First-principles data

At the r2SCAN+DMFT at 600 K, paramagnetic, with an assumed rate for phonons level, V$_{6}$O$_{7}$ [R$\bar{3}$] (double counting: following, bands: r2scan, kelvin: 600) shows a Seebeck coefficient at 600 K by DMFT of 89 μV/K.